* hexagonal Eu₃N₂Cl (space group P6₃/mmc): DFT-r2SCAN N magnetic moment -0.24 μ_B
* Cu2Cr3HfS8 (space group Pmna): DFT-r2SCAN Cu magnetic moment -0.13 μ_B